Mn7CuN2 (P4/mmm) by MVS => net spin moment 2.5 μB/atom
ordered Ge0.75Si0.25C (P-6m2, hexagonal), uniaxial strain ε = -1% along [11-20] by r²SCAN+rVV10 => mean atomic volume 15 Å^3/atom
Zr4Pt4SiGe3 (Pm, monoclinic) by r2SCAN => average distance from the Pt site to its 6 nearest neighbors 2.682 angstrom
RuPt4Ni3 (I4/mmm, tetragonal) by r²SCAN+rVV10 => density of electronic states g(E) within roughly 0.2 eV on either side of the Fermi level 1.195 states/eV per atom, spin polarization near the Fermi level -51.43 %, max. atomic spin moment m_s 1.020 Bohr magnetons
La4AuAg2Ga (R-3m) by v2-sregTM => theoretical E_gap 0.0 eV
Bi3SbS3 (P21/m) by PBEsol => mean atomic volume 30 Å^3/atom
ScGeBiTe4, 2D slab, strained +1.5% along both in-plane axes by vdW-DF2 => hole eff. mass (directional harmonic avg.) 0.651 m₀, E_strained − E_unstrained 2.988 meV atom⁻¹, average in-plane stress σ_2D (+ tensile, − compressive) 1.326 N/m
CsKLiSb (P21/m, monoclinic), keeping the CsRbLiSb lattice by PBEsol => G_H 6.11 GPa, isotropic Young's modulus in the Voigt–Reuss–Hill (VRH) scheme 15.38 GPa, isotropic Poisson ratio (VRH) 0.259, isotropic aggregate V_P 2.447 km/s, polycrystalline transverse sound velocity 1.395 km/s